With HSE06, we obtain for HfO2:Ca,Nb (6.25 and 12.5 cat%, respectively) in the monoclinic P21/c phase (zero stress, one Hf26Nb4Ca2O64 special quasirandom structure (SQS)) (remark: not checked against measurements) a mean optical permittivity of 4.38.

Calculations on P42/nmc ZrO2 with 1.56% of the anion sites occupied by N and 1.56% by Cl (fully relaxed Zr32O62NCl supercell) with LDA (remark: not checked against measurements) yield a mean optical permittivity of 5.63.